We ran r2SCAN on an In atom (bonded to 5 O; 2.33 Å from the defect) at an O vacancy (charge +2; the missing O was bonded to 2 In and 1 Zn; nearest metals Zn at 2.3 Å, In at 2.3 Å, In at 2.8 Å, In at 3.1 Å and In at 3.2 Å) in amorphous In-Ga-Zn-O (In:Ga:Zn = 2:1:3) (remark: such values missed their lab check, which had only other elements; a learned potential made the glass; the sign means little, as η is near 1) and found that its ¹¹⁵In NMR quadrupolar coupling parameter C_Q is -196 MHz and its EFG tensor asymmetry is 0.95. When an In atom (bonded to 6 O; to 5 O without the defect; 3.61 Å from the defect) at interstitial H (charge -1; as H on metal; nearest metals Ga at 1.6 Å, In at 2.4 Å, In at 3.1 Å, In at 3.3 Å and Ga at 3.6 Å) in amorphous In-Ga-O with In:Ga = 3:1 is calculated with LAK on r2SCAN geometries (remark: such values missed their lab check, which had only other elements; a learned potential made the glass; usually not the lowest form at this charge; includes a lasting rearrangement of the glass), the ¹¹⁵In NMR quadrupolar coupling parameter C_Q is 213 MHz. We ran r2SCAN on an In atom (bonded to 6 O at 2.08 to 2.44 Å) in amorphous In-Ga-Zn-O (In:Ga:Zn = 10:1:1) (defect-free, quenched sample 7) (remark: such values missed their lab check, which had only other elements; a learned potential made the glass) and found that its ¹¹⁵In NMR quadrupolar coupling parameter C_Q is -235 MHz and its EFG tensor asymmetry is 0.44. We ran LAK on r2SCAN geometries on an In atom (bonded to 5 O; to 6 O without the defect; 2.44 Å from the defect) at an O vacancy (charge 0; the missing O was bonded to 4 In; nearest metals In at 1.7 Å, In at 1.9 Å, In at 2.3 Å, In at 2.4 Å and Ga at 3.5 Å) in amorphous In-Ga-O with In:Ga = 2:1 (remark: such values missed their lab check, which had only other elements; a learned potential made the glass; it may ionize in a larger cell) and found that its ¹¹⁵In NMR quadrupolar coupling parameter C_Q is 246 MHz. We ran r2SCAN on an In atom (bonded to 6 O; 2.68 Å from the defect) (the higher in coupling of 2 such) at interstitial H (charge +1; as a hydroxyl; nearest metals In at 2.6 Å, In at 2.7 Å, In at 2.7 Å, In at 3.0 Å and In at 3.1 Å) in amorphous In-Ga-Zn-O (In:Ga:Zn = 4:1:1) (remark: such values missed their lab check, which had only other elements; a learned potential made the glass) and found that its ¹¹⁵In NMR quadrupolar coupling parameter C_Q is 70 MHz and its EFG tensor asymmetry is 0.79. When an In atom (bonded to 5 O and 1 H; to 6 O without the defect; 2.29 Å from the defect) at an O vacancy holding two H (charge +2; as one H on metal and a hydroxyl; the missing O was bonded to 2 In and 2 Ga; nearest metals Ga at 1.7 Å, In at 2.3 Å, In at 2.4 Å, Ga at 2.6 Å and In at 3.5 Å) in amorphous In-Ga-Zn-O (In:Ga:Zn = 3:2:1) is calculated with HSE06 on r2SCAN geometries (remark: such values missed their lab check, which had only other elements; a learned potential made the glass), the ¹¹⁵In NMR quadrupolar coupling parameter C_Q is 309 MHz. We ran r2SCAN on an In atom (bonded to 6 O at 2.14 to 2.41 Å) in amorphous In-Ga-Zn-O (In:Ga:Zn = 2:1:1) (defect-free, quenched sample 8) (remark: such values missed their lab check, which had only other elements; a learned potential made the glass) and found that its ¹¹⁵In NMR quadrupolar coupling parameter C_Q is 218 MHz and its EFG tensor asymmetry is 0.79. When an In atom (bonded to 6 O; 3.93 Å from the defect) at an O vacancy holding one H (charge +1; as H on metal; the missing O was bonded to 2 In, 1 Ga and 1 Zn; nearest metals Ga at 2.1 Å, In at 2.2 Å, Zn at 2.3 Å, In at 2.9 Å and Ga at 3.5 Å) in amorphous In-Ga-Zn-O (In:Ga:Zn = 2:3:1) is calculated with HSE06 on r2SCAN geometries (remark: such values missed their lab check, which had only other elements; a learned potential made the glass), the ¹¹⁵In NMR quadrupolar coupling parameter C_Q is -167 MHz. When an In atom (bonded to 5 O at 2.02 to 2.23 Å) in amorphous In-Zn-O with In:Zn = 5:1 (defect-free, quenched sample 6) is calculated with r2SCAN (remark: such values missed their lab check, which had only other elements; a learned potential made the glass), the ¹¹⁵In NMR quadrupolar coupling parameter C_Q is 165 MHz and the EFG tensor asymmetry is 0.84. When an In atom (with a share of the trapped electrons; neighbours O at 2.12, 2.16 and 2.25 Å; nearest metal Zn at 2.80 Å; 1.58 Å from the defect) at an O vacancy with one H 2.2 Å away (charge -1; as H on metal; the missing O was bonded to 2 In and 1 Zn; the metals nearest to the vacant site are In at 1.6 Å, Zn at 1.7 Å, In at 2.4 Å, Ga at 3.3 Å and In at 3.5 Å) in amorphous In-Ga-Zn-O (In:Ga:Zn = 3:1:1) is calculated with HSE06 on r2SCAN geometries (remark: such values missed their lab check, which had only other elements; a learned potential made the glass; it may ionize in a larger cell; metals trap two of the electrons, and in HSE06 such forms are almost never as stable as charge +1), the ¹¹⁵In NMR quadrupolar coupling parameter C_Q is -363 MHz and the EFG tensor asymmetry is 0.71. We ran LAK on r2SCAN geometries on an In atom (bonded to 6 O; 3.59 Å from the defect) at an O vacancy with one H 3.8 Å away (charge -1; as H on metal; the missing O was bonded to 1 Ga and 2 Zn; the metals nearest to the vacant site are In at 1.6 Å, In at 1.8 Å, Zn at 1.9 Å, Zn at 3.5 Å and In at 3.6 Å) in amorphous In-Ga-Zn-O (In:Ga:Zn = 5:1:3) (remark: such values missed their lab check, which had only other elements; a learned potential made the glass; it may ionize in a larger cell; metals trap two of the electrons, and in HSE06 such forms are almost never as stable as charge +1) and found that its ¹¹⁵In NMR quadrupolar coupling parameter C_Q is -225 MHz. When an In atom (neighbours O at 2.03, 2.10 and 2.14 Å; H at 1.74 Å; nearest metal Zn at 3.25 Å; 1.74 Å from the defect) at an O vacancy holding one H (charge -1; as H on metal; the missing O was bonded to 3 In; nearest metals In at 1.8 Å, In at 2.1 Å, In at 2.7 Å, In at 3.5 Å and In at 3.6 Å) in amorphous In-Zn-O with In:Zn = 2:1 is calculated with LAK on r2SCAN geometries (remark: such values missed their lab check, which had only other elements; a learned potential made the glass; it may ionize in a larger cell; metals trap two of the electrons, and in HSE06 such forms are almost never as stable as charge +1), the ¹¹⁵In NMR quadrupolar coupling parameter C_Q is -327 MHz and the EFG tensor asymmetry is 0.27. We ran LAK on r2SCAN geometries on an In atom (bonded to 6 O; 3.92 Å from the defect) at interstitial H (charge -1; as a hydroxyl; nearest metals Ga at 2.3 Å, In at 2.6 Å, In at 2.7 Å, Ga at 2.7 Å and Ga at 2.7 Å) in amorphous In-Ga-O with In:Ga = 1:1 (remark: such values missed their lab check, which had only other elements; a learned potential made the glass; metals trap two of the electrons, and in HSE06 such forms are almost never as stable as charge +1; includes a lasting rearrangement of the glass) and found that its ¹¹⁵In NMR quadrupolar coupling parameter C_Q is 127 MHz. When an In atom (bonded to 6 O; 3.44 Å from the defect) at an O vacancy holding one H (charge +1; as H on metal; the missing O was bonded to 4 In; nearest metals In at 2.0 Å, In at 2.4 Å, In at 2.5 Å, In at 2.6 Å and In at 3.4 Å) in amorphous In2O3 is calculated with LAK on r2SCAN geometries (remark: such values missed their lab check, which had only other elements; a learned potential made the glass), the ¹¹⁵In NMR quadrupolar coupling parameter C_Q is 135 MHz. When an In atom (bonded to 6 O; 3.49 Å from the defect) at an O vacancy holding one H (charge +1; as H on metal; the missing O was bonded to 1 In and 3 Zn; nearest metals In at 1.8 Å, Zn at 2.1 Å, Zn at 2.3 Å, Zn at 3.1 Å and Zn at 3.3 Å) in amorphous In-Zn-O with In:Zn = 1:1 is calculated with HSE06 on r2SCAN geometries (remark: such values missed their lab check, which had only other elements; a learned potential made the glass; includes a lasting rearrangement of the glass), the ¹¹⁵In NMR quadrupolar coupling parameter C_Q is 172 MHz. When an In atom (bonded to 5 O; 2.90 Å from the defect) at interstitial H (charge +1; as a hydroxyl; nearest metals Zn at 2.3 Å, Zn at 2.3 Å, Zn at 2.6 Å, Zn at 2.6 Å and Zn at 2.7 Å) in amorphous In-Zn oxide (In:Zn = 1:5) is calculated with HSE06 on r2SCAN geometries (remark: such values missed their lab check, which had only other elements; a learned potential made the glass), the ¹¹⁵In NMR quadrupolar coupling parameter C_Q is 201 MHz.